Simulation summary

Y3FeIn2Al3 (P-62m) was studied in r²SCAN, where its average atomic basin volume of yttrium from Bader analysis equals 16.9 Å3, its average atomic basin volume of iron from Bader analysis equals 23.8 Å3, its average atomic basin volume of indium from Bader analysis equals 32.8 Å3 and its average atomic basin volume of aluminum from Bader analysis equals 18.6 Å3. Within r²SCAN, Pt1 Sn6 Sr2 (P-3m1) is found to have an average atomic basin volume of strontium from Bader analysis of 20.1 Å3, an average atomic basin volume of platinum from Bader analysis of 26.1 Å3 and an average atomic basin volume of tin from Bader analysis of 29.2 Å3. Within r²SCAN, Pd2 Rh1 Y5 (Pbam) is found to have an average atomic basin volume of yttrium from Bader analysis of 18.1 Å3, an average atomic basin volume of rhodium from Bader analysis of 36.7 Å3 and an average atomic basin volume of palladium from Bader analysis of 36.0 Å3. ScRhZn4 (F-43m) was studied in r²SCAN, where its average atomic basin volume of scandium from Bader analysis equals 10.7 Å3, its average atomic basin volume of rhodium from Bader analysis equals 20.9 Å3 and its average atomic basin volume of zinc from Bader analysis equals 13.6 Å3. Within r2SCAN+U, Mg6 Ni1 O8 (Fm-3m) is found to have an average atomic basin volume of magnesium from Bader analysis of 4.5 Å3, an average atomic basin volume of nickel from Bader analysis of 6.6 Å3 and an average atomic basin volume of oxygen from Bader analysis of 13.9 Å3. Ca(BF4)2 (calcium tetrafluoroborate) (R-3) was studied in r2SCAN+rVV10, where its average atomic basin volume of calcium from Bader analysis equals 11.8 Å3, its average atomic basin volume of boron from Bader analysis equals 1.0 Å3 and its average atomic basin volume of fluorine from Bader analysis equals 13.5 Å3. Within r²SCAN, Cr1 Pt9 Zn2 (P4/mmm) is found to have an average atomic basin volume of chromium from Bader analysis of 9.3 Å3, an average atomic basin volume of platinum from Bader analysis of 16.5 Å3 and an average atomic basin volume of zinc from Bader analysis of 9.8 Å3. Within r2SCAN+rVV10, Cs3 Pu1 Sc2 Te6 (C2/m) is found to have an average atomic basin volume of cesium from Bader analysis of 39.3 Å3, an average atomic basin volume of scandium from Bader analysis of 12.3 Å3, an average atomic basin volume of plutonium from Bader analysis of 23.4 Å3 and an average atomic basin volume of tellurium from Bader analysis of 46.9 Å3.